Computed values

With r2SCAN, we obtain for LiNbTe3O12 in P2 an energy separation between the two highest valence bands of 0.17 eV. With r2SCAN, we obtain for barium fluorozirconate in R-3m an energy separation between the two highest valence bands of 0.37 eV. Calculations on CuK2SbCl6 in P1 with r2SCAN+rVV10 yield an energy separation between the two highest valence bands of 0.11 eV. With r2SCAN, we obtain for NpBa4N5 in I4 an energy separation between the two highest valence bands of 0.42 eV. Calculations on Hf2V2O12S in Cc with r2SCAN yield an energy separation between the two highest valence bands of 0.04 eV. With r2SCAN+rVV10, we obtain for C3H9In in R-3 an energy separation between the two highest valence bands of 0.00 eV. With r2SCAN+U, we obtain for GaCoTeO6 in P42nm an energy separation between the two highest valence bands of 0.00 eV. Calculations on cobalt phosphosulphide in Pbca with r2SCAN yield an energy separation between the two highest valence bands of 0.07 eV. Calculations on C12H15NO4S in P-1 with r2SCAN+rVV10 yield an energy separation between the two highest valence bands of 0.08 eV. With r2SCAN, we obtain for Cs2H2P2O7 in C2/c an energy separation between the two highest valence bands of 0.00 eV. With r2SCAN+rVV10, we obtain for C7H13N3O3 in P21 an energy separation between the two highest valence bands of 0.00 eV. Calculations on KHf2(AsO4)3 in R-3c with r2SCAN yield an energy separation between the two highest valence bands of 0.00 eV. With r2SCAN, we obtain for cubic lead zirconium oxide in Pm-3m an energy separation between the two highest valence bands of 0.00 eV. With r2SCAN+rVV10, we obtain for C18H18N4O8S2Zn in P-1 an energy separation between the two highest valence bands of 0.33 eV. Calculations on K2MgBeAs2 in Ibam with r2SCAN yield an energy separation between the two highest valence bands of 0.00 eV. Calculations on TaSr2N3 in C2/c with r2SCAN yield an energy separation between the two highest valence bands of 0.04 eV. Calculations on LuNb3P6O24 in R3 with r2SCAN yield an energy separation between the two highest valence bands of 0.00 eV. Calculations on Ta4HfBa3O15 in Pc with r2SCAN yield an energy separation between the two highest valence bands of 0.00 eV. With r2SCAN+rVV10, we obtain for Ba7Sb4O in C2/m an energy separation between the two highest valence bands of 0.08 eV. Calculations on AgNaGeBr4 in Imma with r2SCAN+rVV10 yield an energy separation between the two highest valence bands of 0.01 eV. Calculations on Bi2RhCoHf2 in Pm with r2SCAN yield an energy separation between the two highest valence bands of 0.00 eV. Calculations on MgSnS3O12 in R3c with r2SCAN yield an energy separation between the two highest valence bands of 0.01 eV. With r2SCAN, we obtain for K2TeF6 in P31c an energy separation between the two highest valence bands of 0.00 eV. With r2SCAN, we obtain for BaHI3O9 in P21/c an energy separation between the two highest valence bands of 0.00 eV.